First-principles data

| Compound | Symmetry | System | Functional | Remark | Isotropic hyperfine constant a(²⁹Si) [MHz] | Axial spin-dipolar term b of the ²⁹Si A-tensor (A∥ = a_iso + 2b) [MHz] |
|---|---|---|---|---|---|---|
| diamond cubic Si | Fd-3m, no. 227 | Co_Si center, charge -1, spin 1, about Cs symmetry, nucleus: Si with 4 Si at 2.33 to 2.36 Å, 3.89 Å from the atom with the most spin, mean of 4 alike | HSE06 | the isotropic part lacks core polarization | -7.90 | -1.02 |
| 4H-SiC | P6_3mc, no. 186 | W_Si center, 4H polytype, charge -1, spin 3/2, on the hexagonal site of Si, about C3v symmetry, nucleus: Si with 4 C at 1.85 to 1.90 Å, 3.13 Å from the atom with the most spin, mean of 3 alike | HSE06 | the isotropic part lacks core polarization | -7.75 | -0.66 |
| β-Si3N4 | - | S_N center, charge -2, spin 1/2, on the N site with 3 Si at a mean 1.74 Å, about C1 symmetry, nucleus: Si with 4 N at 1.71 to 1.75 Å, 3.04 Å from the atom with the most spin | PBEsol on HSE06 geometries | this charge is never the stable one; the isotropic part lacks core polarization | -65.9 | -2.96 |
| monoclinic HfO2 | - | (Si_Hf + Vac_Hf) complex, charge -3, spin 1/2, about C1 symmetry, nucleus: Si with 4 O at 1.58 to 1.72 Å and 1 Hf at 2.84 Å, part of the defect, 3.41 Å from the atom with the most spin | r²SCAN on HSE06 geometries | the isotropic part lacks core polarization | 0.62 | -0.36 |
| α-quartz SiO2 | - | (Vac_Si + H_i) complex, charge -2, spin 1/2, about C1 symmetry, nucleus: Si with 5 O at 1.63 to 1.87 Å, 1.64 Å from the atom with the most spin | r²SCAN on HSE06 geometries | the isotropic part lacks core polarization | 48.8 | -0.97 |
| Si2N2O | Cmc2_1, no. 36 | Vac_O center, charge -1, spin 1/2, about C1 symmetry, nucleus: Si with 3 N at 1.79 to 1.84 Å and 1 Si at 2.38 Å, with the most spin | HSE06 | the isotropic part lacks core polarization | 14.9 | -19.6 |